Calculated properties

| formula | case | theory | remark | result |
|---|---|---|---|---|
| a shorted capacitor of wurtzite Al0.67Sc0.33N (0001) between Co-ended CoAl(001) electrodes | 8 cation planes thick, ordered alloy with zigzag chains of the rarer cation, CsCl-type CoAl strained to fit the film, abrupt single-domain model, planes counted from the interface that the polarization points away from | r2SCAN+rVV10 | not checked against measurements | mean cation Bader charge in cation plane 7 2.23 e; mean cation Bader charge in cation plane 8 2.12 e |
| amorphous In-Ga-Zn oxide (In:Ga:Zn = 4:2:3) | O atom (bonded to 1 In, 2 Ga and 1 Zn at 1.86 to 2.42 Å), defect-free, quenched sample 3 | LAK on r2SCAN geometries | such values missed their lab check; a learned potential made the glass | quadrupole coupling C_Q of ¹⁷O -1.46 MHz |